Calculated properties

Compound & Symmetry & Method & Remark & V/N [Å3/atom] \\
\hline
HfO & P$\bar{6}$2m, hexagonal & HSE03 & - & 12.4 \\
CsIn$_2$O$_2$Rb & Cm, monoclinic & PBEsol & - & 25.7 \\
CoCr & Pmma, orthorhombic & r2SCAN & - & 10.5 \\
Ba$_2$Nb$_2$O$_8$Pb & R$\bar{3}$m, rhombohedral & PBEsol & - & 16.7 \\
Co$_6$TaTi & Pmm2, orthorhombic & PBEsol & - & 11.5 \\
Au$_4$In$_2$SbSn & Pmm2, orthorhombic & r2SCAN & - & 21.8 \\
CaGe$_2$MnPd & I$\bar{4}$m2, tetragonal & r2SCAN & - & 18.7 \\
ClCsHORb & Cm, monoclinic & MACE-MPA-0 (machine-learned potential) & doubtful & 27.9 \\
Ag$_2$B$_2$SSe$_3$ & C2, monoclinic & PET-MAD-S 1.6 (machine-learned potential) & - & 18.3 \\
CdGa$_2$GeO$_6$ & C2/c, monoclinic & MACE-MPA-0+D3(BJ) (machine-learned potential) & - & 13.0 \\
Cd$_2$MgTe$_3$ & Cc, monoclinic & r2SCAN & - & 34.7 \\
Mg$_6$S$_2$SeTe$_3$ & P31m, trigonal & HSE06 & - & 28.4 \\
BrClCsF & P6$_3$mc, hexagonal & PBEsol & - & 37.6 \\
Cu$_2$HgS$_2$SiTe$_2$ & Fmm2, orthorhombic & r2SCAN & - & 23.6 \\
WPd4 & I4/m & PET-OMat-S (machine-learned potential) & - & 15.1 \\
BeBr$_3$Cs & Cmc2$_1$, orthorhombic & MACE-MPA-0 (machine-learned potential) & - & 37.8 \\